{"compound": "RbCaSb", "space_group": "P4/nmm", "system": "(100) surface, 8.0 Å film", "method": "PET-OMAD-S (machine-learned potential)", "specific surface energy [J/m²]": 0.44}
{"compound": "rhombohedral Mg2GeO4", "space_group": "R-3, no. 148", "method": "PBEsol", "formation energy per atom [eV per atom]": -2.34}
{"compound": "orthorhombic W4Mo4Cr", "space_group": "Fmmm, no. 69", "method": "PBEsol", "N(E) within ~0.2 eV of EF [states/eV per atom]": 0.603}
{"compound": "W6Mo", "space_group": "C2/m", "system": "(110) surface, 8.7 Å film", "method": "LDA+SOC", "electron work function [eV]": 4.86}